Computed values

crystal  symmetry  system  theory  remark  result
the reaction CH2CHC* → CHCHC* + H* on Ni(111)  -  -  rev-vdW-DF2  this method missed its lab check  intrinsic activation energy of the surface step, from the adsorbed reactant 0.52 eV
the reaction CHCHCHCHCCHC* → CCHCHCHCCHC* + H* on Rh(111)  -  -  RPBE//rev-vdW-DF2  -  intrinsic activation energy of the surface step, from the adsorbed reactant 0.49 eV
PtSi  Pnma  off-center N on Pt's site  r2SCAN + defect scattering theory  not checked against measurements; the crystal distorts easily, so it may depend on the cell  Tr(Δρ_0)/(3c) (c → 0) 40.5 μΩ cm per at.%
Si46N32C26H28 model of a-SiCN:H at 21 at% H  -  reaction Si-H + HF → Si-F + H2 of one molecule with one Si-H bond, lowest obtained in a survey of bonds of the same type  rev-vdW-DF2 on r2SCAN+rVV10 geometries  the same calculation in r2SCAN+rVV10 missed its lab check on reaction energies; the glass is a bond-switching model; this glass's gap and easiest reactions may be those of defects  energy change on reaction (starting from the free gas and the empty glass, by-product lost to the gas phase, negative if energetically favoured) -1.50 eV
zinc-blende SiGe  F-43m  interstitial Si, an ordered alloy, charge +1, spin 1/2, about C1 symmetry, nucleus: Si with 5 Ge at 2.37 to 2.69 Å, 4.88 Å from the atom with the most spin  DD-PBE0 on HSE06 geometries  this charge is never the stable one; sensitive to the k-mesh; rough, as it's sensitive to the k-mesh; the isotropic part lacks core polarization  isotropic ²⁹Si hyperfine parameter A_iso -18.5 MHz; axial spin-dipolar term b of the ²⁹Si A-tensor (A∥ = a_iso + 2b) -3.74 MHz
an isolated pair of neutral Be and Re atoms  -  lowest electronic state found, the interaction energy over the bare nuclei's repulsion  scalar-relativistic r2SCAN  not checked against measurements  screening function of the repulsive pair potential at 0.15 Å 0.306; screening function of the repulsive pair potential at 0.2 Å 0.225; screening function of the repulsive pair potential at 0.25 Å 0.171; screening function of the repulsive pair potential at 0.3 Å 0.134; screening function of the repulsive pair potential at 0.35 Å 0.107; screening function of the repulsive pair potential at 0.4 Å 0.0851
cubic rhodium monosilicide  P213, No. 198  Si monovacancy (V_Si)  DFT (r2SCAN)  this method missed its lab check on diffusion in compounds  effective formation energy at 300 °C and exact stoichiometry 1.14 eV
otherwise H-covered Si(001)-2×1  -  band of the scissor of AsH2 bonded to Ge (one mode per cell) at the reacting site after the step AsH3(g) → AsH2* + H* (at the two atoms of one dimer (bare Ge and bare Ge)), 2.4 nm² cell  DFT (PBEsol)  not checked against measurements; the product may have lower forms  infrared intensity I_⊥ (per cell, field perpendicular to the surface plane) 0.2 km/mol